First-principles data

zircon-type holmium(III) arsenate, element: O, hole: whole by r²SCAN, with a whole hole -> position of the first maximum in the first derivative of the full-core-hole O K-edge XAS spectrum 532.4 eV, position of the lowest-energy peak in the oxygen K-edge X-ray absorption spectrum calculated with a full 1s core hole 532.8 eV, σ_abs at the first O K-edge XAS peak (FCH) 1.189 Mb, position of the most intense feature in the oxygen K-edge spectrum calculated with a full 1s hole 537.0 eV